At the AM05 level, orthorhombic MgZn5S6 (magnesium zinc sulfide) in C222 (ε_[001] = -2%, uniaxial) shows a harmonic average of the effective mass of holes over crystal directions of 0.451 m0.

According to rev-vdW-DF2, rhombohedral C5As4 in R3c has a harmonic average of the effective mass of holes over crystal directions of 0.713 m0.